Calculated properties

monoclinic AuSe2 in P2_1/m by DFT (r2SCAN) -> PDOS(E_F) of gold 5d orbitals per eV per atom of Au 0.025, PDOS(E_F) of selenium 4p orbitals per eV per atom of Se 0.044
monoclinic GeTaTe6 in C2/m by r2SCAN+rVV10 -> occupied Te 5s band centre relative to E_F -11.67 eV, occupation n_5p per Te atom 4.1, occupied Te 5p band centre relative to E_F -3.43 eV
BaCa5Ag2 in Immm by DFT (r2SCAN) -> B_0 21 GPa
tetragonal In5RhCa in P4/mmm by DFT (r2SCAN) -> first-neighbor distance r(Rh–In) 2.76 Å, nearest-neighbour spacing d(In–In) 2.97 Å, first-neighbor distance r(Ca–In) 3.25 Å